Simulation summary

Q: What does r2SCAN give for diffusion of the interstitial H along the Σ5 (310)[001] symmetric tilt grain boundary in fluorite NiSi2 (remark: not checked against measurements)?
A: The segregation energy from the same defect in bulk NiSi2 (negative if bound) is -1.25 eV.